formula  space group  method  remark  result
monoclinic BiTi2SbO6  Cm  PET-OMat-S (machine-learned potential)  without LO-TO splitting  ω_max(Γ) 676 cm⁻¹
Li2TaSbO6  P4/m  PET-OMat-S (machine-learned potential)  -  average volume per atom 12 A^3/atom